Calculated properties

Sn incorporated on the Al sublattice (6-fold site) in CaAl₂SiO₆ (space group Cc) (site fraction 1/8) was studied in MVS (remark: doubtful: the moment doesn't fit the electron count, so bands are partly filled on this k-mesh), where its net spin magnetic moment per cell equals 0.864 μ_B and its largest local spin magnetic moment μ_spin equals 0.269 μ_B.